oxygen vacancy in amorphous In–Zn–O (In:Zn = 2:1), averaged over samples by HSE06 + transition-state theory with r2SCAN prefactors (remark: a learned potential made the glass; not checked against measurements) => log10 D (cm²/s) at 100 °C, q = +2 -16.0, log10 D (cm²/s) at 200 °C, q = +2 -12.8, log10 D (cm²/s) at 300 °C, q = +2 -10.7, log10 D (cm²/s) at 400 °C, q = +2 -9.2
oxygen vacancy in amorphous In–Zn–O (In:Zn = 5:1), 174-atom model no. 4 by r2SCAN + transition-state theory (remark: a learned potential made the glass; not checked against measurements; corrected for the glass's own relaxation) => log10 D (cm²/s) at 100 °C, q = +2 -18.7, log10 D (cm²/s) at 200 °C, q = +2 -15.0, log10 D (cm²/s) at 300 °C, q = +2 -12.5, log10 D (cm²/s) at 400 °C, q = +2 -10.8
oxygen vacancy in amorphous indium–gallium–zinc oxide (In:Ga:Zn atomic ratio 1:4:1), 174-atom model no. 5 by HSE06 (relaxed in HSE06) + transition-state theory with r2SCAN prefactors (remark: a learned potential made the glass; not checked against measurements) => log10 of the effective defect diffusivity in cm²/s at 100 °C, Fermi level at the conduction band minimum, including trapping at charge 0 -27.5, log10 of the effective defect diffusivity in cm²/s at 200 °C, Fermi level at the conduction band minimum, including trapping at charge 0 -21.8, log10 of the effective defect diffusivity in cm²/s at 300 °C, Fermi level at the conduction band minimum, including trapping at charge 0 -18.1, log10 of the effective defect diffusivity in cm²/s at 400 °C, Fermi level at the conduction band minimum, including trapping at charge 0 -15.5
oxygen vacancy in amorphous In–Ga–O (In:Ga = 1:5), 180-atom model no. 5 by r2SCAN + transition-state theory (remark: a learned potential made the glass; not checked against measurements) => log10 of the effective defect diffusivity in cm²/s at 100 °C, Fermi level at the conduction band minimum, including trapping at charge 0 -20.3, log10 of the effective defect diffusivity in cm²/s at 200 °C, Fermi level at the conduction band minimum, including trapping at charge 0 -16.4, log10 of the effective defect diffusivity in cm²/s at 300 °C, Fermi level at the conduction band minimum, including trapping at charge 0 -13.8, log10 of the effective defect diffusivity in cm²/s at 400 °C, Fermi level at the conduction band minimum, including trapping at charge 0 -12.0
oxygen vacancy in amorphous indium–gallium–zinc oxide (In:Ga:Zn atomic ratio 3:1:1), 168-atom model no. 3 by DD-PBE0 + transition-state theory with r2SCAN prefactors (remark: a learned potential made the glass; not checked against measurements; the highest saddle's energy is only estimated) => log10 D (cm²/s) at 100 °C, q = +2 -19.9, log10 D (cm²/s) at 200 °C, q = +2 -15.8, log10 D (cm²/s) at 300 °C, q = +2 -13.2, log10 D (cm²/s) at 400 °C, q = +2 -11.5
oxygen vacancy in amorphous indium–gallium–zinc oxide (In:Ga:Zn atomic ratio 1:1:4), 156-atom model no. 1 by HISS + transition-state theory with r2SCAN prefactors (remark: a learned potential made the glass; not checked against measurements) => log10 of the effective defect diffusivity in cm²/s at 100 °C, Fermi level at the conduction band minimum, including trapping at charge 0 -31.1, log10 of the effective defect diffusivity in cm²/s at 200 °C, Fermi level at the conduction band minimum, including trapping at charge 0 -24.7, log10 of the effective defect diffusivity in cm²/s at 300 °C, Fermi level at the conduction band minimum, including trapping at charge 0 -20.4, log10 of the effective defect diffusivity in cm²/s at 400 °C, Fermi level at the conduction band minimum, including trapping at charge 0 -17.4
hydrogen interstitial (H_i) in amorphous Ga-Zn oxide with Ga:Zn = 2:1, 168-atom model no. 4 by HSE06 (relaxed in HSE06) + transition-state theory with r2SCAN prefactors (remark: a learned potential made the glass; the activation energy is too high, to judge by measurements) => log10 D (cm²/s) at 100 °C, q = +1 -19.6, log10 D (cm²/s) at 200 °C, q = +1 -15.5, log10 D (cm²/s) at 300 °C, q = +1 -12.9, log10 D (cm²/s) at 400 °C, q = +1 -11.1
interstitial H in amorphous In-Ga-Zn oxide (In:Ga:Zn = 1:3:2), 168-atom sample no. 7 by HISS + transition-state theory with r2SCAN prefactors (remark: a learned potential made the glass; the activation energy is too high, to judge by measurements) => log10 D (cm²/s) at 100 °C, q = +1 -16.8, log10 D (cm²/s) at 200 °C, q = +1 -13.7, log10 D (cm²/s) at 300 °C, q = +1 -11.7, log10 D (cm²/s) at 400 °C, q = +1 -10.3
interstitial H in amorphous In-Ga-Zn oxide (In:Ga:Zn = 2:1:2), 161-atom sample no. 4 by DD-PBE0 + transition-state theory with r2SCAN prefactors (remark: a learned potential made the glass; the activation energy is too high, to judge by measurements; corrected for the glass's own relaxation) => log10 D (cm²/s) at 100 °C, q = +1 -17.7, log10 D (cm²/s) at 200 °C, q = +1 -14.3, log10 D (cm²/s) at 300 °C, q = +1 -12.1, log10 D (cm²/s) at 400 °C, q = +1 -10.5
hydrogen interstitial (H_i) in amorphous Ga-Zn oxide with Ga:Zn = 1:1, 162-atom model no. 6 by r2SCAN + transition-state theory (remark: a learned potential made the glass; the activation energy is too high, to judge by measurements) => log10 D (cm²/s) at 100 °C, q = +1 -17.0, log10 D (cm²/s) at 200 °C, q = +1 -13.8, log10 D (cm²/s) at 300 °C, q = +1 -11.8, log10 D (cm²/s) at 400 °C, q = +1 -10.3
oxygen vacancy in amorphous In–Zn–O (In:Zn = 1:3), 153-atom model no. 2 by HSE06 + transition-state theory with r2SCAN prefactors (remark: a learned potential made the glass; not checked against measurements) => log10 D (cm²/s) at 100 °C, q = +2 -20.6, log10 D (cm²/s) at 200 °C, q = +2 -16.3, log10 D (cm²/s) at 300 °C, q = +2 -13.6, log10 D (cm²/s) at 400 °C, q = +2 -11.6
hydrogen interstitial defect in amorphous In-Ga-Zn oxide of metal composition In:Ga:Zn = 3:2:1, 174-atom model no. 5 by HSE06 + transition-state theory with r2SCAN prefactors (remark: a learned potential made the glass; the activation energy is too high, to judge by measurements) => log10 D (cm²/s) at 100 °C, q = +1 -14.8, log10 D (cm²/s) at 200 °C, q = +1 -12.0, log10 D (cm²/s) at 300 °C, q = +1 -10.3, log10 D (cm²/s) at 400 °C, q = +1 -9.2